Computed values

compound & space group & functional & result \\
\hline
Ti₈BiSb₂ & C2/m, monoclinic & r²SCAN & N(E_F) including spin-orbit coupling 0.55 per eV per atom \\
MgNiCu₁₄ & Amm2, orthorhombic & r²SCAN & per-atom electron population of the occupied Ni(3d) states 9.0; Ni 3d-band center vs. E_F (occupied states) -1.49 eV; per-atom electron population of the occupied Cu(3d) states 9.8; Cu 3d-band center vs. E_F (occupied states) -3.02 eV \\
ScCoNiB₂ & I4̄m2, tetragonal & r²SCAN & interband ε_2 at 3 eV 11; interband ε_2 at 5 eV 7.1 \\
MgMnGe & Pnma, orthorhombic & r²SCAN & Mn–Ge nearest-neighbor distance 2.55 Å; Mg–Ge nearest-neighbor distance 2.79 Å \\